First-principles data

At the harmonic transition-state theory on RPBE//rev-vdW-DF2 level, SiH2OH* dissociation into SiH2* and OH* on Ru(10-15) (remark: a bond is so stretched that an adsorbate may be little more than its pieces; the barrier may be far too high, as the path may not begin at the reactant's lowest pose) shows a log10 of the forward rate constant in s⁻¹ (200 °C) of 1.4, a log10 of the forward rate constant in s⁻¹ (300 °C) of 3.3 and a log10 of the forward rate constant in s⁻¹ (400 °C) of 4.7. At the harmonic transition-state theory on rev-vdW-DF2 level, *MoBr2 + *H → *MoBr + *HBr on Mo(110) (remark: this method missed its lab check on barriers; probably too high; only an estimate, as no saddle converged) shows a log10 of the forward rate constant in s⁻¹ (200 °C, per site at unit coverages) of -12.5, a log10 of the forward rate constant in s⁻¹ (300 °C, per site at unit coverages) of -7.8 and a log10 of the forward rate constant in s⁻¹ (400 °C, per site at unit coverages) of -4.5. At the harmonic transition-state theory on RPBE//rev-vdW-DF2 level, the reaction cyclo[CH2CH2CH2CH2CH]* → cyclo[CH2CH2CH2CHCH]* + H* on Rh(211) shows a log10 of the forward rate constant in s⁻¹ (200 °C) of 12.8, a log10 of the forward rate constant in s⁻¹ (300 °C) of 12.8, a log10 of the forward rate constant in s⁻¹ (400 °C) of 12.9 and a log10 of the backward rate constant in s⁻¹ (300 °C, per site at unit coverages) of 7.8. According to harmonic transition-state theory on rev-vdW-DF2, the dissociation of adsorbed HCl into adsorbed Cl and H on Ir(111) with 5.8 preadsorbed CO per nm² (1.03 nm² cell) (remark: this method missed its lab check on clean surfaces' barriers) has a log10 of the forward rate constant in s⁻¹ (200 °C) of 11.4, a log10 of the forward rate constant in s⁻¹ (300 °C) of 11.3, a log10 of the forward rate constant in s⁻¹ (400 °C) of 11.3 and a log10 of the backward rate constant in s⁻¹ (300 °C, per site at unit coverages) of 4.9. At the harmonic transition-state theory on optB88-vdW//rev-vdW-DF2 level, the reaction CHC(O)CF(O)O* → CHCO* + OCFO* on Cu(111) (remark: the same calculation in rev-vdW-DF2 missed its lab check on barriers) shows a log10 of the forward rate constant in s⁻¹ (200 °C) of 7.9, a log10 of the forward rate constant in s⁻¹ (300 °C) of 8.8, a log10 of the forward rate constant in s⁻¹ (400 °C) of 9.4 and a log10 of the backward rate constant in s⁻¹ (300 °C, per site at unit coverages) of -6.9. According to harmonic transition-state theory on optB88-vdW//rev-vdW-DF2, MoO2* → MoO* + O* on the Si-terminated (10-11) surface of hexagonal MoSi2 (remark: the same calculation in rev-vdW-DF2 missed its lab check on barriers) has a log10 of the forward rate constant in s⁻¹ (200 °C) of 3.5, a log10 of the forward rate constant in s⁻¹ (300 °C) of 5.1, a log10 of the forward rate constant in s⁻¹ (400 °C) of 6.2 and a log10 of the backward rate constant in s⁻¹ (300 °C, per site at unit coverages) of 8.2.